First-principles data

Q: What does r2SCAN meta-GGA give for Ba2GeO4 [P21/c] (on the lattice of Sr2GeO4)?
A: The mean distance to the nearest neighbour is 1.955 Å and the mean distance from the Ba site to its first shell of neighbours is 2.699 Å.

Q: What does optPBE-vdW give for Ag4Ni [No. 71]?
A: The density of states within about 0.2 eV of the Fermi level is 0.536 states/eV per atom.

Task: estimate the HSE06 hybrid DFT result for Y4Sn3Si5 [C2].
Answer: density of states within about 0.4 eV of the Fermi level 0.339 states/eV per atom

Task: estimate the rMS-RPBEl result for C10H6B2F4N4 [No. 12] (at 4 gigapascals).
Answer: mean electron mass 3.41 electron masses